DFT results

crystal, case, theory, remark, result
the gas-phase silylation MoBr4 + SiH4 → Mo(SiH3)Br3 + HBr, -, transition-state theory with Eckart tunneling on r²SCAN-D4//ωB97X-D3(BJ), not checked against measurements, log10 of the high-pressure-limit rate constant (cm³ molecule⁻¹ s⁻¹) at 100 °C -28.9; log10 of the high-pressure-limit rate constant (cm³ molecule⁻¹ s⁻¹) at 200 °C -25.4; log10 of the high-pressure-limit rate constant (cm³ molecule⁻¹ s⁻¹) at 300 °C -23.0; log10 of the high-pressure-limit rate constant (cm³ molecule⁻¹ s⁻¹) at 400 °C -21.3
isolated neutral F–Cr atom pair, "lowest electronic state found, interaction energy divided by the bare nuclear Coulomb repulsion", scalar-relativistic r²SCAN, not checked against measurements, screening function at an interatomic distance of 1.5 Å -0.00171
hydroxylated monoclinic ZrO2 (-111) surface with a bridging OH density of 4.5 nm⁻², "reaction O-H* + Hf(NMe2)4 → O-Hf(NMe2)3* + HNMe2 (Hf(NMe2)4 = tetrakis(dimethylamido)hafnium) at a full inhibitor layer of bis(dimethylamino)dimethylsilane (bound by SiMe2(NMe2)2 + H* → SiC4H12N* + C2H7N; 2.3 per nm²), lateral cell area: 1.33 nm²", rev-vdW-DF2//r²SCAN+rVV10, "not checked against measurements; from a constrained structure, not a true saddle; the reference layer relaxed to a lower form", "energy of the transition state with respect to the separated reactants 5.15 eV; activation barrier from the adsorbed state 5.63 eV; shift of the transition-state energy by the inhibitor, inhibited less uninhibited surface, each at its best site 7.04 eV"
otherwise H-covered diamond(111), "reaction C2H2(g) → C2H2* (addition to dangling bonds; one C atom bonds to each site) at two neighbouring top atoms (bare C and bare C), 0.88 nm² cell", rev-vdW-DF2//r²SCAN+rVV10, r2SCAN+rVV10 missed its lab check on barriers; a spin crossing wasn't calculated; its electronic state is in doubt, "activation energy from the adsorbed state -0.10 eV; ΔE‡_rev 4.20 eV; Ea,overall (largest energy increase from any state to a later one) 0.00 eV"
the reaction MoOF4* + Si* → MoOF3* + SiF* on Mo(110), -, harmonic transition-state theory on RPBE//rev-vdW-DF2, the saddle is mainly another motion than the bond's breaking, "log10 k_fwd (s⁻¹ per site, unit coverages) at 200 °C 7.9; log10 k_fwd (s⁻¹ per site, unit coverages) at 300 °C 8.8; log10 k_fwd (s⁻¹ per site, unit coverages) at 400 °C 9.4; 300 °C reverse rate constant per site at unit coverages, log10(k/s⁻¹) -2.8"
amorphous gallium zinc oxide with an atomic Ga:Zn ratio of 1:1, "Ga atom (bonded to 4 O; 3.06 Å from the defect) at interstitial H (charge -1; as a hydroxyl; nearest metals Ga at 2.4 Å, Zn at 2.4 Å, Ga at 2.7 Å, Ga at 2.8 Å and Ga at 2.8 Å)", HSE06 on r²SCAN geometries, "such values missed their lab check; a learned potential made the glass; metals trap two of the electrons, and in HSE06 such forms are almost never as stable as charge +1; includes a lasting rearrangement of the glass", C_Q(⁷¹Ga) 16.5 MHz
α-cristobalite SiO2(101) with a surface fluorine density of 4.9 nm⁻², "etch step (*O)3SiF + CF4(g) → (*O)2SiF2 + *OCF3 (CF4 breaking the Si-O back bond), periodic slab with a lateral area of 1.63 nm²", rev-vdW-DF2//r²SCAN+rVV10, not checked against measurements, pre-reaction adsorption energy (negative = favorable) -0.17 eV; product energy minus the sum of the isolated reactant energies 0.58 eV
clean m-HfO2(-111), "N atom (in C9H17HfN2; bonded to 2 C and Hf, and to Hf of the surface; one of 2 alike) of the adsorbed product of the step HfCp(NMe2)3 → Hf(C5H5)(NMe2)2* + NMe2*, areal coverage of 0.76 per square nanometer", r²SCAN+rVV10, the product may have lower forms, smallest bond length d(N–C) 1.46 Å; largest bonded N–C distance 1.47 Å; bond length d(N-Hf) 2.24 Å; nitrogen–hafnium bond distance to the surface 2.29 Å; height z (z = 0 at the top heavy atom of the adsorbate-free surface) 1.3 Å